[r2SCAN meta-GGA] Li2Zn3O4 (P-4m2): net magnetization = 0.00 μB per atom
[r2SCAN meta-GGA] Ca4Sn3Ge (Pmm2): net magnetization = 0.00 μB per atom
[r²SCAN+rVV10] hexagonal Hf₅CuSn₃ (P6₃/mcm, #193): net magnetization = 0.00 μB per atom
[r2SCAN meta-GGA] orthorhombic Co₃Ni (Pmma, #51): net magnetization = 1.51 μB per atom